{"formula": "hydroxylated α-cristobalite SiO2(101) (single silanols, 4.9 OH/nm²)", "case": "loss peak (mostly the symmetric C-H stretch of CH3 bonded to Si) in the infrared difference spectrum (after less before, reacting groups only, field normal to the surface, 20 cm-1 line width) of the step O-SiMe3* + HfCl4 → O-HfCl3* + SiMe3Cl (earlier: SiMe3(NMe2) binds at O-H and loses NMe2 as HNMe2), simulation cell of 1.6 nm²", "xc": "r2SCAN+rVV10", "remark": "not checked against measurements; the product may have lower forms", "infrared (IR) absorption intensity lost per simulation cell, as for one line of the same height [km/mol]": 2.1}
{"formula": "aminated m-HfO2(001) (bridging NH2: 3.8 nm⁻², bridging OH: 3.8 nm⁻²)", "case": "loss peak (mostly the scissor of NH2 bonded to two Hf) in the infrared difference spectrum (after less before, reacting groups only, field normal to the surface, 20 cm-1 line width) of the step N-H* + MoO2Cl2 → N-MoO2Cl* + HCl, simulation cell of 1.1 nm²", "xc": "r2SCAN+rVV10", "remark": "not checked against measurements; the product may have lower forms", "infrared (IR) absorption intensity lost per simulation cell, as for one line of the same height [km/mol]": 33}